Simulation summary

## polar orthorhombic (Pca21) HfO2 with Y on 6.25% of the cation sites, compensating vacancies on 1.56% of the O sites and uncompensated vacancies on 1.56% of the O sites, stress-free, one quasi-random Hf30Y2O62 cell, uniform polarization reversal through the tetragonal structure
r2SCAN+rVV10 results
remark: this method missed its lab check; real films switch at far lower fields
homogeneous-switching coercive field from the path's steepest slope, forward: 14.9 MV/cm
backward intrinsic coercive field (maximum-slope estimate from the switching path): 12.9 MV/cm

## GaAs (F-43m) at 6.25% Ge occupancy of the Ga site (1.4×10²¹ Ge atoms per cm³), without spin-orbit coupling, periodic arrangement of neutral dopant atoms, undoped bulk r2SCAN cell dimensions
HSE06 on r2SCAN geometries results
remark: not checked against measurements
L-valley energy relative to the conduction band minimum in the undoped host: 0.414 eV
change with doping in the height of the L valley above the conduction band edge: 0.113 eV

## amorphous indium gallium oxide with an atomic In:Ga ratio of 1:1, In atom (bonded to 6 O; to 5 O without the defect; 3.34 Å from the defect) at an O vacancy holding one H (charge +1; as H on metal; the missing O was bonded to 3 In and 1 Ga; nearest metals Ga at 1.8 Å, In at 2.3 Å, In at 2.4 Å, Ga at 3.2 Å and In at 3.3 Å)
HSE06 on r2SCAN geometries results
remark: such values missed their lab check, which had only other elements; a learned potential made the glass
¹¹⁵In NQCC (C_Q): 299 MHz

## cubic dysprosia, tungsten interstitial
G₀W₀@r2SCAN + r2SCAN relaxation energies results
remark: a lower state may be missing; spin-orbit coupling matters here, and is left out; less sure for a partly filled d or f shell; an unsure finite-size correction; the host's gap may be too narrow; not converged with the cell's size; not checked against measurements
(+6/+5) charge transition level above the VBM: 1.62 eV